Simulation summary

## orthorhombic O4 Pb1 U1 (#57)
r2SCAN meta-GGA results
density of states effective mass for electrons: 26 m₀
effective density of states in the conduction band at 300 K: 3.3e+21 per cm³
energy difference between the first and second conduction bands: 0.00 eV
hole effective mass: 0.97 m₀
density of states effective mass of holes: 0.97 m₀
300 K effective density of valence-band states NV: 2.4e+19 per cm³

## trigonal Cl1 Ga1 Hg1 Te1 (#156)
r2SCAN+rVV10 results
density of states effective mass for electrons: 1.4 m₀
effective density of states in the conduction band at 300 K: 4.2e+19 per cm³
energy difference between the first and second conduction bands: 0.87 eV
hole effective mass: 1.1 m₀
density of states effective mass of holes: 1.5 m₀
300 K effective density of valence-band states NV: 4.8e+19 per cm³

## cubic Cu1 F12 K4 Zn3 (#229)
r2SCAN meta-GGA results
density of states effective mass for electrons: 18 m₀
effective density of states in the conduction band at 300 K: 1.9e+21 per cm³
spacing of the two lowest conduction bands in the spin channel of the CBM: 2.47 eV
hole effective mass: 5.5 m₀
density of states effective mass of holes: 4.6 m₀
300 K effective density of valence-band states NV: 2.4e+20 per cm³

## RhGeTe (P21/c)
r2SCAN meta-GGA results
density of states effective mass for electrons: 0.72 m₀
effective density of states in the conduction band at 300 K: 1.5e+19 per cm³
energy difference between the first and second conduction bands: 0.00 eV
hole effective mass: 0.36 m₀
density of states effective mass of holes: 0.77 m₀
300 K effective density of valence-band states NV: 1.7e+19 per cm³